* triclinic C₃₀H₂₂Cl₄CuN₈O₄ (P-1): HSE06 theoretical direct band gap 2.66 eV